DFT results

| Formula | Symmetry | System | Functional | Density of states within about 0.4 eV of the Fermi level [states/eV per atom] |
|---|---|---|---|---|
| BaCuO2 | P4/mmm, No. 123 | Se on the O site, 1 in every 16 substituted | HSE06 | 0.184 |
| GeSi11C2 | Cm | - | mBEEF | 0.033 |
| HfNb2Al2 | P4/mbm, No. 127 | Ge on the Al site, 1 in every 12 substituted | r2SCAN+rVV10 | 0.574 |
| LiLaGe2 | Pnma | neutral Ge vacancy (4-fold site), 32-atom cell | AM05 | 0.335 |